Simulation summary

wurtzite ZnO doped with 66.7% Mg on the cation sites, (0001) film at 0% biaxial strain, one quasi-random Mg32Zn16O48 cell, single domain
functional: r2SCAN+rVV10
remark: not checked against measurements
elastic constant C11: 206 GPa
elastic constant C12: 115 GPa
elastic constant C13: 104 GPa
elastic constant C33: 164 GPa
elastic constant C44: 51 GPa

Hf0.5Zr0.5O2 (polar orthorhombic Pca2₁) doped with Mg on 3.12% of the cation sublattice and charge-balanced by vacancies on 1.56% of O sites, (001) film at -2% biaxial strain, one quasi-random Zr16Hf15MgO63 cell, single domain, axis 1 the long one and 3 along the polarization as counted from fluorite
functional: DFT-PBEsol
remark: not checked against measurements
elastic constant C11: 422 GPa
elastic constant C22: 384 GPa
elastic constant C33: 406 GPa
elastic constant C23: 148 GPa
elastic constant C13: 138 GPa
elastic constant C12: 192 GPa

polar orthorhombic (Pca21) HfO2 with Ce on 6.25% of the cation sites, (001) film at -3% biaxial strain, one quasi-random Hf30Ce2O64 cell, single domain, axis 1 the long one and 3 along the polarization as counted from fluorite
functional: r2SCAN+rVV10
remark: not checked against measurements
elastic constant C11: 487 GPa
elastic constant C22: 416 GPa
elastic constant C33: 447 GPa
elastic constant C23: 170 GPa
elastic constant C13: 160 GPa
elastic constant C12: 225 GPa

polar Pca2₁ ZrO2 with cation-site fractions of 6.25% In and 6.25% Nb, stress-free, one quasi-random Zr28In2Nb2O64 cell, single domain, axis 1 the long one and 3 along the polarization as counted from fluorite
functional: r2SCAN+rVV10
remark: not checked against measurements
elastic constant C11: 350 GPa
elastic constant C22: 378 GPa
elastic constant C33: 366 GPa
elastic constant C23: 125 GPa
elastic constant C13: 101 GPa
elastic constant C12: 137 GPa

polar orthorhombic (Pca21) Hf0.5Zr0.5O2 with Be on 3.12% of the cation sites and compensating vacancies on 1.56% of the O sites, (111) film at -2% biaxial strain, one quasi-random Zr16Hf15BeO63 cell, single domain, axis 1 the long one and 3 along the polarization as counted from fluorite
functional: DFT-r2SCAN
remark: not checked against measurements
elastic constant C11: 372 GPa
elastic constant C22: 378 GPa
elastic constant C33: 380 GPa
elastic constant C23: 123 GPa
elastic constant C13: 110 GPa
elastic constant C12: 137 GPa

ZrO2 (polar orthorhombic Pca2₁) doped with La on 6.25% of the cation sublattice and charge-balanced by vacancies on 1.56% of O sites, (111) film at +1% biaxial strain, one quasi-random Zr30La2O63 cell, single domain, axis 1 the long one and 3 along the polarization as counted from fluorite
functional: r2SCAN+rVV10
remark: not checked against measurements
elastic constant C11: 310 GPa
elastic constant C22: 345 GPa
elastic constant C33: 348 GPa
elastic constant C23: 115 GPa
elastic constant C13: 93 GPa
elastic constant C12: 116 GPa

Hf0.5Zr0.5O2 (polar orthorhombic Pca2₁) doped with Yb on 12.5% of the cation sublattice and charge-balanced by vacancies on 3.12% of O sites, stress-free, one quasi-random Hf14Zr14Yb4O62 cell, single domain, axis 1 the long one and 3 along the polarization as counted from fluorite
functional: r2SCAN+rVV10
remark: not checked against measurements
elastic constant C11: 345 GPa
elastic constant C22: 388 GPa
elastic constant C33: 392 GPa
elastic constant C23: 134 GPa
elastic constant C13: 118 GPa
elastic constant C12: 149 GPa

orthorhombic Pca2₁ HfO2, (111) film at +1% biaxial strain, single domain, axis 1 the long one and 3 along the polarization as counted from fluorite
functional: DFT-r2SCAN
remark: not checked against measurements
elastic constant C11: 350 GPa
elastic constant C22: 408 GPa
elastic constant C33: 403 GPa
elastic constant C23: 126 GPa
elastic constant C13: 95 GPa
elastic constant C12: 128 GPa